Calculated properties

We ran r2SCAN+rVV10 on the removal of one surface atom as SiBr(g) on pristine (2×2) adatom–rest-atom Si(111) slab after HBr adsorption at 2.0 per nm² (1.53 nm² surface cell) (remark: not checked against measurements; a rebuilt layer, which a real surface needn't reach; an upper bound) and found that its minimum removal energy over the sites sampled, any ligands coming from the surface is 4.66 eV.
We ran HSE06//r2SCAN+rVV10 on the removal of one surface atom as SiBr(g) on HBr/4H-SiC(11-20) at 0.9 HBr nm⁻², from the clean surface (1.07 nm² surface cell) (remark: not checked against measurements; an upper bound) and found that its minimum removal energy over the sites sampled, any ligands coming from the surface is 8.53 eV.
We ran HSE06//r2SCAN+rVV10 on the removal of one surface atom as SiCl4(g) on rearranged form of bare β-Si3N4(0001), after adsorbing 5.3 Cl per nm² (1.50 nm² cell) (remark: not checked against measurements; a rebuilt layer, which a real surface needn't reach; an upper bound) and found that its minimum removal energy over the sites sampled, any ligands coming from the surface is 7.82 eV.
We ran r2SCAN+rVV10 on the removal of one surface atom as GeBr(g) on Si₀.₅Ge₀.₅(100) p(2×2) buckled-dimer surface with 9.8 Br atoms nm⁻² adsorbed on the initially clean surface (1.23 nm² surface cell) (remark: not checked against measurements; a rebuilt layer, which a real surface needn't reach; an upper bound; one random arrangement of the alloy) and found that its minimum removal energy over the sites sampled, any ligands coming from the surface is 4.57 eV.